Task: estimate the PW91 result for Zn2PdAg in #10 (remark: doubtful: it includes the strain energy of another functional's geometry).
Answer: ΔH_mix relative to AgZn (R-3m) and PdZn (R-3m) -13.61 meV per atom